Computed values

crystal  case  functional  remark  base-10 logarithm of the unimolecular rate constant from the adsorbed state in s⁻¹ at 250 °C
amorphous SiO2 with 4.1 OH per nm²  reaction phenol → OPh* + H* (by O-H scission, opening one of the surface's Si-O bonds), 1.45 nm² cell, gas at 10 Pa  transition-state theory on HSE06-D3(BJ)//r2SCAN+rVV10  r2SCAN+rVV10 missed its lab check on sticking probabilities; a lower path may exist; one patch of a glass that a learned potential made; the adsorbed and transition states count from slightly different forms of the surface; the slab has a lower form; with estimated vibrations  -2.2